* La1 Mg1 Zn1 (space group P-62m): PET-OMat-S (machine-learned potential) (remark: without LO-TO splitting) highest Γ-point phonon frequency 229 cm-1
* Ta3 W2 Zr1 (space group P4/mmm), +3% strain applied along the [001] axis: DFT (r2SCAN) (remark: without LO-TO splitting) highest Γ-point phonon frequency 185 cm-1
* Pd1 S4 Si1 (space group C2/m): rVV10 (remark: without LO-TO splitting) highest Γ-point phonon frequency 418 cm-1
* ordered CdSe0.25Te0.75 (space group Pm), (001) biaxial strain, ε = -1%: DFT (r2SCAN) (remark: without LO-TO splitting) highest Γ-point phonon frequency 175 cm-1
* Ta3 Tl1 (space group P4/mmm), at 3 GPa: PET-OMat-S (machine-learned potential) (remark: without LO-TO splitting) highest Γ-point phonon frequency 185 cm-1
* ordered GeS0.375Se0.5Te0.125 (space group R3m): DFT-PBEsol (remark: doubtful: it relaxed to a cell whose proportions differ from the given one's by over 8%; without LO-TO splitting) highest Γ-point phonon frequency 247 cm-1
* ordered In0.4Ga0.2Al0.4Sb (space group R3m): DFT (r2SCAN) (remark: without LO-TO splitting) highest Γ-point phonon frequency 321 cm-1
* TiRu5Si4 (space group P4/mmm): DFT-PBEsol (remark: without LO-TO splitting) highest Γ-point phonon frequency 464 cm-1